DFT results

When loss of one I atom from adsorbed SiCl₂I₂ to the surface, forming SiCl₂I* and I*, on Si-terminated CoSi₂(111) is calculated with rev-vdW-DF2, the Si-I distance in the transition state (breaking bond) is 2.81 Å, the magnitude of the transition state's imaginary frequency (rigid slab) is 35 cm-1, the net Bader charge on the adsorbate in the transition state is -0.15 e and the zero-point correction to the forward barrier is -0.03 eV. When one CH4 molecule in amorphous SiOCN containing 11 atomic percent hydrogen (modeled as Si₄₀O₄₀N₁₈C₁₀H₁₄) is calculated with r2SCAN on r2SCAN+rVV10 geometries (remark: not checked against measurements; the glass is a bond-switching model), the barrier to permeation (highest point of the easiest path through the glass, relative to the free gas, median over 5 cells) is 1.52 eV and the barrier to diffusion (highest point of the easiest path through the glass, relative to the lowest site, median over 5 cells) is 1.64 eV. We ran r2SCAN with a full core hole on an O atom (neighbours Zn at 2.01 Å (which has 4 O), Zn at 2.03 Å (4 O), In at 2.14 Å (5 O), In at 2.22 Å (5 O)) in amorphous In-Ga-Zn oxide (In:Ga:Zn = 1:1:4) (defect-free, quenched sample 1, 1 eV broadening, energy scale calibrated to ZnO's measured peak) (remark: such values missed their lab check; a learned potential made the glass) and found that its onset of the O K-edge absorption (where the cross-section reaches 0.25 Mb) is 531.92 eV, its centroid of the O K-edge absorption (over 528 to 548 eV) is 538.05 eV, its peak energy of the O K-edge absorption (1st of 2 peaks) is 535.6 eV and its peak energy of the O K-edge absorption (2nd of 2 peaks) is 543.0 eV. We ran transition-state theory on ωB97M-V//r2SCAN+rVV10 on the reaction GeH2(g) + Cl* → GeH2Cl* (insertion in a surface bond) at a surface Ge atom next to Si on chlorine-terminated Si(001)-2×1 surface (cell cross-section 2.36 nm² parallel to the surface) (remark: not checked against measurements; a barrierless path may exist) and found that its log10 of the rate of crossing the barrier in s⁻¹ (from the gas at 1 Torr, per free site, 400 °C) is 3.0, its log10 of the rate of crossing the barrier in s⁻¹ (from the gas at 1 Torr, per free site, 600 °C) is 2.7, its log10 of the rate of crossing the barrier in s⁻¹ (from the gas at 1 Torr, per free site, 800 °C) is 2.6, its log10 of the rate of crossing the barrier in s⁻¹ (from the gas at 1 Torr, per free site, 1000 °C) is 2.5, its log10 of the rate constant of crossing the barrier in s⁻¹ (from the adsorbed state, 400 °C) is 11.1 and its log10 of the rate constant of crossing the barrier in s⁻¹ (from the adsorbed state, 600 °C) is 11.4. We ran PBEsol ΔSCF on r2SCAN+rVV10 geometries on a C atom (in C3H6O; bonded to 3 H and C; one of 2 alike) of reacted acetone (turned into C4H9O (with CH3 from the slab, on Si)) on amorphous SiO2 with 4.1 Si-CH3 per nm² (coverage 0.69 per nm²) (remark: its lab check passed, but had no case like this; one small patch, and a learned potential made the glass; other products may be lower) and found that its core-level C 1s binding energy (from the vacuum level of the adsorbate-free surface, calibrated to one measured line) is 289.86 eV. When indium and tantalum co-doped HfO₂, monoclinic P21/c polymorph, 12.5% and 12.5% of cation sites respectively (σ = 0, single SQS configuration, Hf₂₄In₄Ta₄O₆₄) is calculated with r2SCAN+rVV10, the mean Bader charge of In is 2.03 e, the mean Bader charge of Hf is 2.72 e, the mean Bader charge of Ta is 3.04 e and the mean Bader charge of O is -1.34 e. We ran ωB97M-V/SMD//B3LYP-D4 on the aqueous cleavage of the Hf-O bond of Hf(OH)3-OSi(OH)3 (a cluster model of a silicate of Hf) by F⁻ (3 further explicit waters, etchant at 1 mol/L, a path on which the metal first binds the new group) (remark: this method missed its lab check; the metal has fewer neighbors than in many solids, so may react far more easily than its film; the metal may hold too few waters; ωB97M-V's barriers on metals are below measured ones; forms with a further bridge, which can be much lower, were left out) and found that its gas-phase electronic part of the Gibbs energy barrier at 25 °C is 39.2 kJ/mol, its continuum solvation part of the Gibbs energy barrier at 25 °C is 19.1 kJ/mol, its zero-point part of the Gibbs energy barrier at 25 °C is -5.0 kJ/mol, its thermal enthalpy part of the Gibbs energy barrier at 25 °C is -1.7 kJ/mol and its entropic (-TΔS) part of the Gibbs energy barrier at 25 °C is 2.4 kJ/mol. When Sn interstitial in hydrogenated amorphous silicon carbonitride (a-SiCN:H, 39 at.% H) (average of the lowest-energy sites of the cells) is calculated with DD-PBE0 on r2SCAN geometries (remark: not checked against measurements; the glass is a bond-switching model), the transition level above valence band (+2/0) is 2.05 eV. When the H-elimination step cyclo[CCCCHCH(O)CH]* → cyclo[CCCCCH(O)CH]* + H* on an Mo(110) slab is calculated with optB88-vdW//rev-vdW-DF2 (remark: the same calculation in rev-vdW-DF2 missed its lab check), the activation barrier from the adsorbed reactant is 0.87 eV. We ran ωB97X-D3(BJ) on the gas-phase abstraction Rh(Me-amd)(CO)2 + H → Rh(CH3NC(CH2)NCH3)(CO)2 + H2 (Me-amd: N,N'-dimethylacetamidinate) and found that its C-H distance (reacting bond in the first reactant) is 1.10 Å, its C-H Mayer bond order (reacting bond in the first reactant) is 0.94, its Hirshfeld charge on the Rh in the first reactant is 0.22 e and its Hirshfeld charge on the C at the reaction site in the first reactant is -0.10 e. We ran r2SCAN on an interstitial N2 molecule in amorphous In-Ga-Zn oxide (In:Ga:Zn = 2:3:1) (at a site beside a void where it rests at charge 0 as an N2 molecule, with N bonded to Zn at 2.23 Å, and N bonded to no metal, Fermi level at the conduction band minimum, against N2 gas) (remark: a learned potential made the glass; not checked against measurements; without dispersion; one site in one model) and found that its formation energy (charge 0) is 1.92 eV. We ran CCSD(T)//PBE0-D3(BJ) on the gas-phase reaction SiHF3 → SiF3 + H and found that its bond dissociation enthalpy at 298 K is 422.7 kJ/mol. We ran ωB97M-V//ωB97X-D3(BJ) on dissociative ionization of gaseous PdOF into PdO + F⁺ + 2 e⁻ by electron impact (remark: not checked against measurements) and found that its thermochemical threshold energy at 0 K is 21.04 eV. When a parallel bilayer of H-MoTe2 in AbA BcB stacking (at -1% biaxial strain, sites lettered from the bottom, anions in capitals) is calculated with LDA (remark: not checked against measurements), the interlayer spacing between the facing atomic planes is 3.359 Å, the electrostatic potential step (vacuum above minus below) is -62.6 mV, the interlayer shear mode of rigid layers is 17.7 cm-1, the interlayer breathing mode of rigid layers is 24.9 cm-1, the splitting of the top two valence bands at K is 76 meV and the mean electrostatic potential at the upper layer's atoms minus the lower's is -57.6 mV. When an O atom (bonded to 2 In and 1 Ga; 2.96 Å from the defect) at an O vacancy (charge 0; the missing O was bonded to 1 In, 1 Ga and 1 Zn; nearest metals In at 1.7 Å, Ga at 1.7 Å, Zn at 2.4 Å, Ga at 3.0 Å and Zn at 3.7 Å) in low-density amorphous InGaZnO₄ (4.75 g/cm³) is calculated with r2SCAN (remark: not checked against measurements; a learned potential made the glass; with the core hole its sign may differ), the initial-state O 1s binding-energy shift (relative to its element's mean in the defect-free film) is 0.04 eV and the initial-state O 1s binding-energy shift (relative to the same atom without the defect) is -0.05 eV. When a surface Si atom (bonded to 3 Si, and to C of the adsorbate; 0.4 Å below the adsorbate-free surface's top heavy atom; one of 2 alike) beside intact adsorbed C2H2 on clean (100) surface of silicon with p(2×2) ordering of buckled dimers (coverage = 0.85/nm2) is calculated with r2SCAN+rVV10, the shortest bond length Si-Si is 2.35 Å, the longest bond length Si-Si is 2.36 Å and the bond length Si-C (to the adsorbate) is 1.90 Å. When polar orthorhombic (Pca21) Hf₀.₅Zr₀.₅O₂ with Ga on 12.5% of the cation sites and compensating vacancies on 3.12% of the O sites ((001) layer biaxially strained by +2%, one Hf₁₄Zr₁₄Ga₄O₆₂ quasirandom cell, no configurational averaging) is calculated with HSE06 on r2SCAN+rVV10 geometries (remark: not checked against measurements; the polar phase is strongly distorted), the theoretical band gap (counting any defect levels) is 5.39 eV. When the gas-phase ion-pair formation e⁻ + TeMe(SH) → TeMe⁺ + SH⁻ + e⁻ is calculated with PBE0-D3(BJ)//ωB97X-D3(BJ) (remark: not checked against measurements), the thermochemical threshold energy at 0 K is 8.38 eV. We ran CCSD(T)//ωB97X-D3(BJ) on F⁻ production by DEA to gas-phase BFBr with BBr as the neutral fragment (remark: not checked against measurements) and found that its thermochemical threshold energy at 0 K is 2.01 eV. When the gas-phase dissociative ionization e⁻ + Ru(acac)2(CO)2 → Ru(acac)(CO)2⁺ + acac + 2 e⁻ (acac: acetylacetonato) is calculated with B2GP-PLYP-D3(BJ)//ωB97X-D3(BJ) (remark: not checked against measurements), the thermochemical threshold energy at 0 K is 10.95 eV. When one nitrogen atom incorporated on the niobium sublattice of NbSi₂ at 4.1 Å below the silicon-terminated (10-12) face (relaxed N position: off-site) is calculated with RPBE on rescaled rev-vdW-DF2 geometries (remark: the same calculation in rev-vdW-DF2 missed its lab check on pure metals), the substitution energy (N taken from gaseous NH3 minus 3/2 H2, Nb returned to solid Nb) is 5.42 eV. We ran transition-state theory on ωB97M-V//r2SCAN+rVV10 with a CCSD(T) cluster correction on the reaction N-Si(SiCl3)Cl2* + NH3 → N-Si(SiCl3)Cl(NH2)* + HCl (co-reactant's ligand exchange; following N-H* + Si2Cl6 → N-Si(SiCl3)Cl2* + HCl; the grafted Si is bonded to one NH of the surface; SiCl3 = trichlorosilyl) on β-Si₃N₄(0001) substrate with reactive-site densities of 6.0 NH₂/nm² and 6.0 NH/nm² (cell cross-section 1.50 nm² parallel to the surface) (remark: r2SCAN+rVV10 missed its lab check on barriers; the products lie above the transition state; the saddle may be that of another motion) and found that its log10 of the rate of crossing the barrier in s⁻¹ (from the gas at 1 Torr, per free site, 100 °C) is 0.2, its log10 of the rate of crossing the barrier in s⁻¹ (from the gas at 1 Torr, per free site, 200 °C) is 0.7, its log10 of the rate of crossing the barrier in s⁻¹ (from the gas at 1 Torr, per free site, 300 °C) is 1.1, its log10 of the rate of crossing the barrier in s⁻¹ (from the gas at 1 Torr, per free site, 400 °C) is 1.4, its log10 of the rate constant of crossing the barrier in s⁻¹ (from the adsorbed state, 100 °C) is 6.9 and its log10 of the rate constant of crossing the barrier in s⁻¹ (from the adsorbed state, 200 °C) is 8.4. When silicon on the iridium sublattice at the γus configuration for (111) slip by 1/6[11-2] in Ir (No. 225) is calculated with r2SCAN (remark: not checked against measurements), the segregation energy (on the site nearest the fault plane, negative if bound) is -0.178 eV and the change in the fault energy per 1% of sites (estimated for a dilute random solution) is -13.4 mJ/m². We ran HSE06 on r2SCAN+rVV10 geometries on 180° domain wall on (010) in ferroelectric orthorhombic Pca2_1 Hf₀.₅Zr₀.₅O₂ with Gd substituted for Hf at the wall (X2^- mode changes sign across the DW, polar layers unshifted (locally Pbca), [001] layered cation ordering, q = -1, site (0, 0, 0) in the nonpolar reference cell, 1 defect/53 Å² of DW, DW motion by O shifts across the cation plane) (remark: not checked against measurements) and found that its barrier for the same area of wall without the defect is 0.849 eV. When a vacancy of O next to a vacancy of O in Si2N2O (Cmc21) (charge +2, atom: Si with 3 N at 1.65 Å, 2.2 Å from the defect) is calculated with PBEsol ΔSCF on r2SCAN geometries (remark: such values missed their lab check; the frozen core may make Si's shifts 10 to 20% too large), the core-level Si 2p binding-energy shift (relative to the perfect crystal) is 1.60 eV. When a vacancy of O in monoclinic HfO2 (P21/c) (charge +1, spin 1/2, on the O site with 3 Hf at a mean 2.08 Å, about C1 symmetry, nucleus: Hf with 6 O at 2.03 to 2.17 Å, 4.1 Å from the atom with the most spin) is calculated with HSE06 (remark: hardly checked against measurements for such a metal; the orbital term is left out, and may be large; the isotropic part lacks core polarization), the isotropic ¹⁷⁷Hf hyperfine coupling a is 105 MHz and the axial ¹⁷⁷Hf hyperfine coupling b (A∥ = a + 2b) is 8.79 MHz. When the gas-phase dissociative ionization e⁻ + SnH2I2 → SnH2I + I⁺ + 2 e⁻ is calculated with r2SCAN-D4//ωB97X-D3(BJ) (remark: not checked against measurements), the thermochemical threshold energy at 0 K is 12.96 eV. We ran DD-r2SCAN on an Al vacancy in α-Al₂O₃ (spin state with total moment 3 μB for defect charge 0 and 2 μB for defect charge -1) (remark: the spin is unsure) and found that its mass-weighted displacement ΔQ between the charge states (0/-1) is 1.59 amu^½ Å and its largest displacement of an atom between the charge states (0/-1) is 0.17 Å. We ran PBE0-D3(BJ)//ωB97X-D3(BJ) on ion-pair production in the gas phase (e + SiBr₄ → SiBr₃⁺ + Br⁻ + e) (remark: not checked against measurements) and found that its thermochemical threshold energy at 0 K is 8.10 eV. When gaseous CF3SH (name: trifluoromethanethiol) is calculated with r2SCAN-D4//ωB97X-D3(BJ) (remark: not checked against measurements), the adiabatic electron affinity (the anion is in loosely held pieces) is 0.96 eV and the anion vertical detachment energy (the anion is in loosely held pieces) is 2.71 eV. We ran RPBE//rev-vdW-DF2 on a layer of CH₃ adsorbed on the silicon-terminated (210) face of HfSi (indexed with b < c < a) (1.07 nm² of surface per periodic cell) (remark: not checked against measurements) and found that its mean adsorption energy per adsorbate (negative if bound) (10.3 per nm²) is -1.00 eV and its mean adsorption energy per adsorbate (negative if bound) (11.2 per nm²) is -0.91 eV. We ran ωB97M-V/SMD//B3LYP-D4 on the intermediate in the aqueous cleavage of the Si-Br bond of SiH(SiH3)2-Br (a cluster model of silicon after a halogen's etch) by acid hydrolysis with H3O⁺ (3 further explicit waters, etchant at 1 mol/L, associative path; at this point: adduct) and found that its Si-Br Wiberg bond order (bond to the leaving group) is 0.45, its intrinsic atomic orbital charge on the central Si is 0.47 e, its intrinsic atomic orbital charge on the leaving Br is -0.61 e and its Si-O Wiberg bond order (new bond) is 0.36.